PtSTe (P3m1) / PBE+D3(BJ) / density of states within about 0.2 eV of the Fermi level 0.264 states/eV per atom / mean Fermi velocity 4.874 10⁵ m/s
TaWSSe3 (P3m1), +0.75% biaxial strain in the (0001) plane / PBE / density of states within about 0.2 eV of the Fermi level 0.441 states/eV per atom
HfSi (P6₃/mmc), at 4.5 GPa / PBE (remark: doubtful: the k-mesh, or the interpolation on it, may be too coarse) / density of states within about 0.2 eV of the Fermi level 0.339 states/eV per atom / mean Fermi velocity 4.574 10⁵ m/s
Si4C3Ge (Amm2) / MS2 / density of states within about 0.2 eV of the Fermi level 0.097 states/eV per atom
NbWSSe₃ (P3m1), -3% biaxial strain in the (0001) plane, other dimensions held / PBE / density of states within about 0.2 eV of the Fermi level 0.535 states/eV per atom
MnAuNiIn (F4̄3m), +1.12% shear strain between [110] and [001] / vdW-DF / density of states within about 0.2 eV of the Fermi level 0.570 states/eV per atom / mean Fermi velocity 5.742 10⁵ m/s / spin polarisation near the Fermi level -31.27 % / largest spin moment on one atom 3.694 μB
In (P6₃/mmc) / PBE+SOC (remark: doubtful) / density of states within about 0.2 eV of the Fermi level 0.451 states/eV per atom / mean Fermi velocity 10.38 10⁵ m/s
InS (P6₃/mmc), started as NiAs type / PBE / density of states within about 0.2 eV of the Fermi level 0.320 states/eV per atom / mean Fermi velocity 7.311 10⁵ m/s